Computed values

| crystal | space group | case | theory | largest lasting moment of a d shell in the paramagnet [μB] | largest instantaneous moment of a d shell [μB] |
|---|---|---|---|---|---|
| Co2 Sc1 | Fd3̄m | neutral V_Sc, 24-atom supercell | PBEsol+DMFT | 0.509 | 1.523 |
| TiCl3 | C2/c | - | PBEsol+DMFT | 0.949 | 1.419 |
| MnGa5 | I4/mcm | - | PBEsol+DMFT | 2.060 | 2.663 |
| Mn3Co | P4/mmm | Ni substituting for Co, 1 in 8 | PBEsol+DMFT | 3.304 | 3.524 |